Simulation summary

* InGaAl2N3P [Cm]: PET-OMAD-S (machine-learned potential) V/N 14 Å³ per atom
* Cu2CrS4, neutral Cu antisite on the S site (Cu(S)) in a sheet, 28 atoms/cell: N12-SX (remark: doubtful) CBM depth below vacuum 4.6 eV
* FeNbGe2 [P4/nmm]: GGA-PBEsol (remark: without LO-TO splitting) maximum zone-center phonon frequency (no LO-TO splitting) 275 1/cm
* Mg2Zn2Se3Te(010) [Cm], film thickness 8.3 Å: MS1 valence band maximum below the vacuum level 6.0 eV
* B20 PtAl, Mn atom occupying a Pt lattice site (Mn(Pt)), 3.12% Mn doping: HSEsol (remark: doubtful) net spin magnetisation per cell 4.4 μB
* ordered Si0.5Ge0.5 [Cmc2_1]: GGA-PBEsol calculated maximum bandgap in the neighbourhood of the Fermi energy 0.219 eV, calculated energy gap between occupied and unoccupied states 0.219 eV; vs experiment: Si0.5Ge0.5 (alloy, amorphous): optical gap = 1.45 eV (film, hydrogenated a-Si,Ge:H, about 50 at.% Ge, glow discharge, Tauc plot)
* PbSn4SeTe4 [I4/mmm]: GGA-PBEsol compression modulus 48 GPa
* Ta2Ir2Au [P4/mbm]: HSE compression modulus 251 GPa
* Y2ScIrGa3SnGe [Pm]: r²SCAN V/N 20 Å³ per atom
* Co2GaGe2(0001) [P-3m1], film thickness 18.9 Å: rMS-RPBEl work function Φ 4.6 eV
* Ti2RhN(11-20) [R-3m], film thickness 5.8 Å: GGA-PBEsol DOS within ~0.2 eV of EF 0.921 states/eV per atom
* NbW4Mo [Amm2]: r²SCAN V/N 16 Å³ per atom
* Au3Ag [Pmm2], neutral Au-on-Ag antisite, 32-atom cell, Ag-rich: MACE-MPA-0 (machine-learned potential) formation energy E_f 0.2 eV
* LaNi2Si2 [P4/nmm], neutral vacant La site (Va(La)), 30 atoms/cell: LDA DOS within ~0.4 eV of EF 0.617 states/eV per atom
* ordered Hf0.5Ti0.5N [R-3m], neutral Hf antisite on the Ti site (Hf(Ti)), 28 atoms/cell: r²SCAN average nearest-neighbor outward relaxation at the defect site 0.018 Å, maximum host-atom displacement 0.050 Å
* FrK2H3 [P-3m1]: r²SCAN E_f -0.2 eV per atom